| crystal | symmetry | functional | result |
|---|---|---|---|
| CeRhAs | Pnma, orthorhombic | r2SCAN | EFG tensor eigenvalue V_zz for Rh 15.9 ×10²¹ V/m²; (V_xx − V_yy)/V_zz at the Rh site 0.31; EFG tensor eigenvalue V_zz for As -4.09 ×10²¹ V/m²; (V_xx − V_yy)/V_zz at the As site 0.06; As quadrupolar coupling constant C_Q (absolute value) 30.8 MHz; maximum arsenic nuclear quadrupole resonance (NQR) frequency 15.4 MHz |
| NbPdSi | Pnma | r2SCAN | shortest Pd–Si bond length 2.42 angstrom; shortest Nb–Si bond length 2.69 angstrom |
| TaMn4Zn | F-43m, cubic | r2SCAN | Ta 5d PDOS at E_F (states/eV/Ta atom) 0.50; Mn 3d PDOS at E_F (states/eV/Mn atom) 0.53; Zn 3d PDOS at E_F (states/eV/Zn atom) 0.015 |
| FeSn3Se | Pm-3m | HSE06 | calculated energy band gap 0.85 eV |
| MnFe3V2(PO4)6 | P1, triclinic | r2SCAN+U | electron DOS mass m_de 7.1 m₀; electron effective density of states (Nc) at 300 K 4.8e+20 cm⁻³; energy offset of the next same-spin conduction band 0.02 eV; opposite-spin CB edge relative to the overall CB minimum 0.07 eV; hole effective mass m_h* 21 m₀; DOS effective mass m*_DOS (holes) 9.4 m₀ |
| Ce2RhN3 | Immm, orthorhombic | r2SCAN | wavelength of the dip in R(λ) 520 nm; R at the reflectance dip 31 % |
| Ba3P2S8 | P-3m1, trigonal | r2SCAN+rVV10 shifted to the HSE06 gap | n_∞ 2.23; optical dielectric constant 4.98; refractive index at a wavelength of 589 nm 2.32; Δn (long-wavelength limit) 0.041; birefringence at 589 nm 0.042; reciprocal dispersive power 19 |
| Mn3NiAl4 | Pmmm, orthorhombic | r2SCAN | n(Mn 3d) per atom summed over filled states 5.9; barycentre of the filled part of the Mn 3d band referenced to the Fermi energy -2.43 eV; n(Ni 3d) per atom summed over filled states 8.9; barycentre of the filled part of the Ni 3d band referenced to the Fermi energy -2.21 eV; n(Al 3p) per atom summed over filled states 2.4; barycentre of the filled part of the Al 3p band referenced to the Fermi energy -3.95 eV |